Simulation summary

LaPtSbO6 (P312); SevenNet-l3i5 (machine-learned potential); bulk modulus: 135 GPa
Hg6Cu (R-3m); DFT-PBEsol (remark: doubtful: it relaxed to a cell whose proportions differ from the given one's by over 8%); bulk modulus: 107 GPa
Hf2PtSe6 (R-3); rev-vdW-DF2; bulk modulus: 31 GPa
ZrSeS4 (P2/m); rev-vdW-DF2; bulk modulus: 36 GPa